Ti2PdRhZn2In2 (P-4m2) / r2SCAN+rVV10 / ΔH_f -0.43 eV/atom
HfZrCN (I41md) / r2SCAN+SOC / ΔH_f -1.58 eV/atom
CaZn3Se4 (R3m) / PBEsol / ΔH_f -0.87 eV/atom
TiAuCuZn (F-43m) / r²SCAN / ΔH_f -0.28 eV/atom
Pb5HgTe6 (C2/m) / SCAN / ΔH_f -0.31 eV/atom
Sr2AgCuO4 (C2/m) / WC (remark: doubtful: it includes the strain energy of another functional's geometry) / ΔH_f -1.62 eV/atom
ordered Y2NBr1.5Cl1.5 (Cm) / HSE06 / ΔH_f -2.21 eV/atom
Y4RuNi3 (P4/mmm) / PET-OMat-S (machine-learned potential) / ΔH_f -0.37 eV/atom
Hg3SeTe2 (P63mc) / r²SCAN / ΔH_f -0.20 eV/atom
Hf4SnC2Se (P-6m2) / TPSS / ΔH_f -1.09 eV/atom
OsAlCl6 (R-3m) / AM05 (remark: not the ground state; doubtful: it includes the strain energy of another functional's geometry) / ΔH_f -0.82 eV/atom
FrK2F3 (P-3m1) / LAK / ΔH_f -2.93 eV/atom
LiAg4F5 (I4/m) / r²SCAN / ΔH_f -1.54 eV/atom
CaSb2O6 (C2/m) / r2SCAN+D3(BJ)-ATM (remark: doubtful: it includes the strain energy of another functional's geometry) / ΔH_f -1.98 eV/atom
AlZrSiN (P63mc) / HSE06 (remark: doubtful: it includes the strain energy of another functional's geometry) / ΔH_f -0.29 eV/atom
InGaSb2 (P-4m2) / PET-OMat-S (machine-learned potential) / ΔH_f -0.11 eV/atom
ordered Si0.75Ge0.25C (P-43m) / PET-OMAD-S (machine-learned potential) / ΔH_f -0.10 eV/atom
LaPt2Ag3 (P6/mmm) / OFR2 / ΔH_f -0.46 eV/atom
SrCaNBr (P-3m1) / r2SCAN+rVV10+SOC / ΔH_f -1.69 eV/atom
Ga4AlAsBi4 (R3m) / SOGGA (remark: doubtful: it includes the strain energy of another functional's geometry) / ΔH_f 0.08 eV/atom
Cd4GeS5 (I4/mmm) / PET-MAD-S 1.6 (machine-learned potential) / ΔH_f -0.64 eV/atom
Sn2Si2CGe3 (Amm2) / SevenNet-0 (machine-learned potential) (remark: doubtful: it relaxed to a cell whose proportions differ from the given one's by over 8%) / ΔH_f 0.35 eV/atom
NbZn2Ag (P4/mmm) / PET-OMAD-S (machine-learned potential) / ΔH_f -0.08 eV/atom
Li4OI2 (I4/mmm) / r²SCAN / ΔH_f -1.71 eV/atom